Simulation summary

Crystal, Space group, Functional, Result
SrCuF6, "P-1, no. 2", r2SCAN shifted to the HSE06 gap, calculated energy difference ΔE (absorption onset minus band gap) 0.10 eV; threshold energy for direct absorption of 10 per micrometer 2.02 eV; optical absorption coefficient for vertical transitions at a wavelength of 589 nm 12 per μm; ideal solar cell efficiency for a 0.5 μm thick absorber with direct absorption only 19.7 %
Ra2NiTaO6, "Fm-3m, no. 225", r2SCAN+U, heat of formation -2.65 eV per atom
CsNCl, "P21/c, no. 14", hybrid DFT (HSE06), calculated direct band gap 5.44 eV; calculated band gap with SOC 5.36 eV
La3RuGe2, Pnma, DFT (r2SCAN), ⟨q_Bader⟩(La) 1.29 e; ⟨q_Bader⟩(Ru) -1.08 e; ⟨q_Bader⟩(Ge) -1.40 e
calcium ethanedioate (CaC2O4), "Pmna, no. 53", GW (G₀W₀@r2SCAN), calculated direct band gap 7.40 eV; QP weight at the VBM 0.81; quasiparticle renormalization factor Z at the CBM 0.83
Mg3Al14O24, "Cm, no. 8", DFT (r2SCAN), elastic stiffness constant C44 148 GPa; elastic stiffness constant C55 112 GPa; elastic stiffness constant C66 79.1 GPa; elastic stiffness constant C15 -11.8 GPa; elastic stiffness constant C25 -33.2 GPa; elastic stiffness constant C35 51.7 GPa
TlAcGeS4, "P21/m, no. 11", r2SCAN+rVV10 shifted to the HSE06 gap, long-wavelength limit of the optical refractive index n∞ 2.40; ion-clamped dielectric constant 5.76; refractive index at a wavelength of 589 nm 2.52; birefringence in the long-wavelength limit 0.070; 589 nm birefringence 0.082; Vd 16
nickel(III) phosphate (NiPO4), "C2, no. 5", r2SCAN+U, first-neighbor distance r(P–O) 1.54 Å; first-neighbor distance r(Ni–O) 1.84 Å